With PBEsol, we obtain for KIn2ClBr2 (#139) a reflectance (589 nm) of 22.18 %, an index of refraction at 589 nm of 2.726, an optical extinction coefficient at a wavelength of 589 nm of 0.359, an index of refraction at 193 nm of 1.528 and an optical extinction coefficient at a wavelength of 193 nm of 1.177.
With r²SCAN+rVV10, we obtain for a neutral Mn antisite on the Na site (site 1 of 3) in Na2MnSiSe4 (#81) (periodic cell with 32 atoms) (remark: doubtful: the moment doesn't fit the electron count, so bands are partly filled on this k-mesh) a computed max. energy gap near EF of 1.632 eV and a computed energy gap between occupied and unoccupied states of 0.000 eV.
Calculations on intermetallic TaPt2 (#139) with HSE06 yield a density of states within about 0.4 eV of the Fermi energy of 0.294 states/eV per atom.
With r²SCAN, we obtain for a substitutional Sb impurity at the Bi site in Sr2Ti2Bi2OF2 (#69) (on 1 of 8 sublattice sites) (remark: doubtful: the cell's symmetry or starting geometry may have kept it from a lower structure) a density of states within about 0.4 eV of the Fermi energy of 0.331 states/eV per atom.
Calculations on Tl substituting for Si in a sheet of ScSiSe3 (1 in 8) with HSE06 yield an a of 6.551 Å, a vertical height h between the lowest and highest atoms of 3.538 Å, a mean distance between the dopant and its 4 nearest neighbours of 2.628 Å and a change in the in-plane area per atom of 1.652 %.
Calculations on the (010) face of cadmium monosulfide (#59) (12.7 Å thick) with LDA yield a computed bandgap energy of 1.33 eV. In experiments on bulk CdS (phase not stated), the band gap is 2.4 eV (bulk macrocrystals).
With HISS+SOC, we obtain for the (100) face of ordered PbSe0.75Te0.25 (#44) (9.3 Å thick) an ionization energy of 4.67 eV.
Calculations on Zr2PdGe2 (zirconium palladium germanide) (#127) with r²SCAN yield an a of 6.643 Å, a c of 4.052 Å, a crystal density of 8.064 g/cm3, a mean nearest-neighbor separation of 2.602 Å and a smallest interatomic separation of 2.479 Å.